We ran r²SCAN+SOC on IrCuGaAl [Cmme] and found that its formation enthalpy is -0.5 eV per atom. When BaSnN2 [I-42d] is calculated with PBEsol+D3(BJ), the average volume per atom is 18 A^3/atom. When ZrSn2S5Se [P3m1] (ε_biax = +1.6% in the (0001) plane) is calculated with PET-OMat-S+D3(BJ) (machine-learned potential), the strain energy is 5.295 meV per atom and the mean in-plane normal stress in the tension-positive convention is 2.235 GPa. When ScGaCO [R-3m] is calculated with MACE-MPA-0 (machine-learned potential), the elastic constant C44 is 68.80 GPa, the Poisson's ratio ν_H in the Hill approximation is 0.296, the isotropic aggregate V_P is 7.617 km/s, the polycrystalline transverse sound velocity is 4.098 km/s and the Debye temperature Θ_D from the average sound velocity is 595.1 K. When InAsO4 [Cmcm] is calculated with PBEsol, the polycrystalline transverse sound velocity is 2.739 km/s and the Debye temperature Θ_D from the average sound velocity is 384.3 K. When spinel Mg2SiO4 (ε_biax = +2% in the (110) plane) is calculated with r2SCAN, the frequency of the lowest Γ-point optical mode (negative values denote imaginary frequencies) is 191.4 cm^-1, the mean electronic dielectric constant ε_∞ is 2.916 and the static refractive index n(0) averaged over directions is 1.708. Measurements on unstrained Mg2SiO4 (forsterite) find a refractive index of 1.67 (at 589 nm, single value for birefringent crystal). We ran DD-RSH-CAM on CaMg2P2O8 [P-3] and found that its theoretical bandgap energy is 9.8 eV. We ran LDA on TePI [P3m1] and found that its orientationally averaged effective hole mass (harmonic average) is 0.343 m0, its Voigt–Reuss–Hill shear modulus is 20.17 GPa, its modulus of elasticity (Hill average) is 50.00 GPa, its elastic constant C11 is 87.61 GPa and its elastic constant C12 is 21.81 GPa. When Ba2Ca2SiGeO8 [Pm] is calculated with HSE06 (remark: without LO-TO splitting), the top zone-centre optical mode is 929 cm^-1. We ran PET-OMAD-S (machine-learned potential) on In3Ga [Pm-3m] and found that its isotropic aggregate V_P is 2.759 km/s, its polycrystalline transverse sound velocity is 0.948 km/s and its Debye temperature Θ_D from the average sound velocity is 111.6 K. When In7P2As3Sb2 [R3m] (-2.25% uniaxial deformation along [1-100]) is calculated with PBEsol, the average volume per atom is 29 A^3/atom. We ran PBEsol on ZrAuZnSn [Pmmm] and found that its formation enthalpy is -0.5 eV per atom.